Crystal & Space group & Theory & Computed band gap E$_{g}$ [eV] \\
\hline
Tl2TiNb12O33 & Cmmm & HSE06 & 3.26 \\
C3S & #8 & HSE06 & 5.40 \\
Zr$_{2}$Mo$_{3}$C$_{5}$ & #187 & LDA & 0.00 \\
uzonite (tetraarsenic pentasulfide) & - & an optimally tuned hybrid with spin-orbit coupling & 2.89 \\